DFT results

## ScGaS3 (space group P31c), (10-12)-oriented surface
r2SCAN+rVV10 results
remark: perhaps lowered by a distortion
specific surface energy: 0.78 J m⁻²

## Y6Pd16In7 (space group Fm-3m), (111) surface
r²SCAN results
specific surface energy: 1.23 J m⁻²

## KSrRh3PtBi4 (space group Pm), (10-2)-oriented surface
r2SCAN+rVV10 results
specific surface energy: 0.80 J m⁻²

## Ag5Al (space group P-62m), (21-30) surface
r²SCAN results
specific surface energy: 1.04 J m⁻²

## BaBi2O6 (space group P-31m), (0001)-oriented surface
r²SCAN results
remark: perhaps lowered by a distortion
specific surface energy: 1.48 J m⁻²

## half-Heusler ScNiSb, (111)-oriented surface, spin polarization neglected
r2SCAN+rVV10 results
remark: may be polar
specific surface energy: 1.95 J m⁻²

## YAg8Al4 (space group I4/mmm), (001)-oriented surface
r²SCAN results
specific surface energy: 1.23 J m⁻²

## Zr24RuW7N48 (space group Cm), (001)-oriented surface
r²SCAN results
specific surface energy: 1.94 J m⁻²

## NaCaBiMoO6 (space group P2_1), (001)-oriented surface
r²SCAN results
specific surface energy: 0.42 J m⁻²

## Sc3Ni7B2 (space group P6_3/mmc), (10-12)-oriented surface, spin polarization neglected
r²SCAN results
specific surface energy: 2.25 J m⁻²

## B2 LaTl, (221)-oriented surface
r2SCAN+rVV10 results
specific surface energy: 0.99 J m⁻²

## Ni12Ge3Se2 (space group I-4m2), (001) surface, no spin
r2SCAN+rVV10 results
specific surface energy: 0.45 J m⁻²